Simulation summary

ordered Zr0.5Ti0.5O2 in #166 by r2SCAN → volume 10 Å³/atom